Formula; Case; Method; Remark; Ga 2p XPS binding energy shift vs. the mean over Ga atoms in the defect-free film [eV]
a-InGaZnO₄ obtained at a quenching rate of 3 K ps⁻¹; "Ga atom (neighbours O at 1.81, 1.83, 1.86 and 1.97 Å; nearest metal Zn at 2.87 Å), pristine structure from quench run 2"; HSE06 ΔSCF on r²SCAN geometries; "not checked against measurements; a learned potential made the glass"; -0.14